We ran DFT (r2SCAN) on one absorbed water molecule (undissociated or split into a hydroxyl pair) in an amorphous oxide with cation ratio In:Ga:Zn = 2:1:1 (charge 0, as two hydroxyls, with O bonded to In at 2.15 Å, In at 2.18 Å, In at 2.45 Å, and O bonded to Zn at 1.95 Å, In at 2.11 Å) (remark: a learned potential made the glass) and found that its highest local vibrational mode frequency of the defect (harmonic, frozen host) is 3699 cm⁻¹ and its mean q_Bader of that O is -1.27 e.
We ran optB88-vdW//rev-vdW-DF2 on Ru(cyclo[CH2CHCHCHCHCH])(PhEt) adsorbed on Ru(0001) (PhEt: ethylbenzene) (remark: the same calculation in rev-vdW-DF2 missed its lab check) and found that its formation energy referenced to solid Ru and gas-phase CH4 and H2 is 11.56 eV.
When the gas-phase reaction SiH(NMe2)3 → SiH(NMe2)2 + NMe2 is calculated with a collision-limit estimate on r2SCAN-D4//PBE0-D3(BJ) (remark: not checked against measurements), the log₁₀ of the upper-bound high-pressure-limit rate coefficient in s⁻¹ at 200 °C is -19.6, the log₁₀ of the upper-bound high-pressure-limit rate coefficient in s⁻¹ at 300 °C is -12.6 and the log₁₀ of the upper-bound high-pressure-limit rate coefficient in s⁻¹ at 400 °C is -7.6.
We ran rev-vdW-DF2 on an isolated Cu adatom on clean m-HfO2(-111) (remark: the same calculation in r2SCAN+rVV10 missed its lab check on metal adatoms) and found that its Eb of the adatom relative to the free atom (negative = bound) is -1.267 eV.
When rutile TiO2 with 1 Mg for Ti and 2 F for O in 16 formula units (lowest arrangement found, stress-free, space group C2/m, the ideal rutile cell's axes a ≤ b) is calculated with r2SCAN+rVV10 (remark: not checked against measurements; functionals disagree on whether it's polar; the soft mode is very sensitive to the pseudopotentials; undoped rutile TiO2 comes out much too soft; includes local shifts around the defects), the P_ion (formal charges) is 0.0 μC cm⁻².
We ran PBEsol + Landauer transport on the CsCl-type NiAl(110)–F–CsCl-type NiAl(110) junction with 12.1 F atoms per nm² (stack order bottom → top, close-packed rows ∥) (remark: the same calculation in r2SCAN missed its lab check on sharp joins of pure metals; an idealized interface; a lower structure may exist) and found that its Sharvin-corrected specific resistance is 2.90 fΩ m², its average electron reflection coefficient is 75.0 % and its area-normalized Landauer conductance is 0.2581 ×10¹⁵ S/m².
We ran transition-state theory on HSE06-D3(BJ)//r2SCAN+rVV10 on MoCl5 adsorbed on a full inhibitor layer of 1,3-dimethylimidazol-2-ylidene (bound by IMe + H* → C5H9N2*; 0.7 per nm²) on a-SiO2 with an OH site density of 4.1 sites/nm² (surface cell area 1.45 nm², p = 10 Pa) (remark: not checked against measurements; one patch of a glass that a learned potential made; the slab has a lower form; with estimated vibrations) and found that its log10 of the fractional coverage of physisorbed or chemisorbed intact molecules in equilibrium with the gas at 400 °C, not counting reactions is 0.0.
We ran PBEsol ΔSCF on r2SCAN+rVV10 geometries on a Ru atom (bonded to 4 O, and to Rh of the surface) of intact adsorbed RuO4 on clean (111) surface of rhodium (at a coverage of 1.01/nm²) (remark: its lab check passed, but had no case like this; partly dissociated, with a bond stretched by over 18%; its calibration, in a metal, may not carry over; at best metastable, as a reacted form is lower; less sure for a transition metal in a compound) and found that its Ru 3d5/2 binding energy (referenced to the Fermi level, calibrated to one measured line) is 281.55 eV.